DFT-r2SCAN gives the (100) surface of Ni2Pt3Zn in P4/mmm (ending in half a plane of Pt over Ni2Zn) a surface energy σ of 1.99 J m⁻².

r2SCAN with HSE06 band edges gives Tm replacing Ba in hexagonal Ba₄Nb₂O₉ in P6₃/m (site 4f at 1/3 2/3 0.14) an emission FWHM at room temperature for hole capture in charge state 0 of 0.68 eV.

DFT-HSE06 predicts that Si on Hf's site next to Sr on Hf's site in HfZrO4 in Pc (an ordered alloy) has a metastable trap level E_t − E_v (-2/-1) of 1.34 eV and a metastable trap depth E_c − E_t (-2/-1) of 4.25 eV.

r2SCAN with HSE06 band edges gives Er replacing C in 4H-silicon carbide (site 2a at 0 0 0.19) (remark: further charges may be stable; 4f levels left out) a trap level E_t − E_v (+2/+3) of 1.26 eV, a trap depth E_c − E_t (+2/+3) of 1.88 eV, a trap level E_t − E_v (+1/+2) of 2.08 eV, a trap depth E_c − E_t (+1/+2) of 1.06 eV, a trap level E_t − E_v (-1/+1) of 2.63 eV and a trap depth E_c − E_t (-1/+1) of 0.52 eV.

DFT-HSE06 gives a random alloy of AgInSe1.25S0.75 in I-42d a calculated VBM–CBM gap of 1.13 eV.

r2SCAN with HSE06 band edges gives O replacing F in monoclinic lithium tetrafluoroaurate (LiAuF₄) in C2/c (site 8f at 0.11 0.1 0.68) an emission FWHM at room temperature for hole capture in charge state -1 of 0.51 eV.

DFT-HSE06 predicts that the (1 0 1) surface plane of tetragonal Cu₂GaAlTe₄ in I4̄ (Cu-terminated, with Te, Cu, Te and Al beneath, from the bulk band edges) has an electron affinity χ of 3.66 eV.

r2SCAN+rVV10 gives monoclinic AuTe₂F in Cm a shortest Te–F distance of 2.09 Å and a shortest Au–Te distance of 2.67 Å.

DFT-r2SCAN predicts that the (0 0 1) surface plane of tetragonal LaSnO in P4/nmm (Sn-terminated, with Sn beneath) has a workfunction of 4.43 eV.

r2SCAN+rVV10 with HSE06 band edges predicts that Cu on the Hg site in tetragonal CuHg₂AlSe₄ in I4̄ (site 2b at 0 0 0.5) has a no. of unpaired e⁻ (charge 0) of 1 and a no. of unpaired e⁻ (charge -1) of 0.00.

r2SCAN+U gives the (011̄5) surface plane of delafossite silver ferrite in R3̄m (terminated by a half layer of Ag, with O beneath) a surface energy σ of 1.11 J m⁻².

r2SCAN+rVV10 with HSE06 band edges gives Hg on the Zn site in tetragonal ordered Hg₀.₅Zn₀.₅Te in P4̄m2 (in the growth that favours it most) a charge-state +2 formation energy (E_F at the VB maximum) of 0.97 eV, a charge-state +1 formation energy (E_F at the VB maximum) of 0.41 eV and a charge-state 0 formation energy (E_F at the VB maximum) of 0.00 eV.

DFT-HSE06 gives C replacing Si adjacent to H at an interstitial site in zinc-blende Si₀.₅Ge₀.₅ (an ordered alloy) (remark: C_Si–H_i(+1) can rearrange into a lower defect; C_Si–H_i can rearrange into a lower defect) a M_tot (q = +1) of 0 Bohr magnetons.

DFT-r2SCAN gives a neutral Sc monovacancy in orthorhombic Sc₂Ni₂Si₃ in Cmcm (site 4c at 0 0.05 0.25, Sc-rich) an unrelaxed defect formation energy of 3.73 eV and a change in net magnetisation of 0.0 Bohr magnetons.

r2SCAN with HSE06 band edges predicts that F on S's site in YPS4 in I41/acd (site 32g at 0.09 0.11 0.0) has a photoluminescence linewidth at room temperature for recombination of a conduction-band electron with the defect in charge state 0 of 0.55 eV.

DFT-HSE06 predicts that the (1 1 1) surface plane of cubic AlCr₅Se₈ in F4̄3m (Cr-terminated, with Al beneath, from the bulk band edges) has an IP of 4.25 eV.